At the r2SCAN level, the (100) surface of orthorhombic VPd₅ intermetallic in Cmmm (3.8 Å thick film) shows a calculated VBM–CBM gap of 0.00 eV.
According to PET-OMAD-S (machine-learned potential), orthorhombic Ti₃Rh intermetallic in Cmcm has an average volume per atom of 15.1 Å³ per atom.